Computed values

At the r²SCAN level, GaBa2O3Cl (space group P4/nmm, no. 129) (fixed Ba2InO3Cl cell) shows a mean distance to the nearest neighbour of 2.372 Å and a mean distance from the Ga site to its 5 nearest neighbours of 2.086 Å. At the r²SCAN level, Fe2CoMn2Ni (space group P4mm) (on the lattice of Fe2CoPt2Ni) shows a mean distance to the nearest neighbour of 2.573 Å and a mean distance from the Mn site to its 12 nearest neighbours of 2.676 Å. According to r²SCAN, zircon-type VBiO4 ([001] axis strained by +4.5%, remaining dimensions unchanged) has a mean distance to the nearest neighbour of 1.842 Å, a shortest distance from Bi to its first shell of neighbours of 2.399 Å and a longest distance from Bi to its first shell of neighbours of 2.618 Å. At the r2SCAN+D3(BJ) level, Pt3SnS8 (space group C2/m, no. 12) (fixed SnPt3Se8 cell) shows a mean distance to the nearest neighbour of 2.448 Å and a mean distance from the S site to its 3 nearest neighbours of 2.482 Å.